First-principles data

r2SCAN+D3(BJ)-ATM run on Al2In3As5 [I-4m2], using the In3Al2P5 cell parameters finished: calculated electronic band gap = 1.33 eV
optB86b-vdW run on In3AlNP3 [Cm], +2.4% shear deformation between [100] and [010] finished: calculated electronic band gap = 0.00 eV
DFT (LDA) run on SrC2-I, biaxially strained by -4.5% in the (001) plane finished: calculated electronic band gap = 1.18 eV
DFT-HSE06 run on SnHf3O8 [Immm] finished: calculated electronic band gap = 4.44 eV
rVV10 run on Sn3TaSe8 [P2/m] finished: calculated electronic band gap = 0.00 eV
DFT-r2SCAN run on RhFr2F5 [P4/mmm] finished: calculated electronic band gap = 0.68 eV
HSE06+D3 run on Al2S2BrI [Pmm2] finished: calculated electronic band gap = 2.65 eV
TM run on chalcopyrite AlAgTe2 finished: calculated electronic band gap = 1.52 eV; vs measured: band gap 2.27 eV (chalcopyrite, direct)
GAM run on In2GaAlP4 [P3m1], at 2 GPa finished: calculated electronic band gap = 1.31 eV; vs measured: Al0.25Ga0.25In0.5P (alloy, F-43m) at ambient pressure: band gap 2.25 eV (disordered alloy, at direct-indirect crossover composition)
HSEsol run on AlAuSe2 [C2/m] finished: calculated electronic band gap = 1.80 eV
RS-DDH run on cotunnite HfO2 [Pnma], +2.4% biaxial strain in the (001) plane finished: calculated electronic band gap = 5.22 eV; vs measured: unstrained HfO2 (phase not stated): band gap 5.8 eV (approximate value)
GW (G₀W₀@r2SCAN) run on Al7NAs6 [R3] finished: calculated electronic band gap = 2.09 eV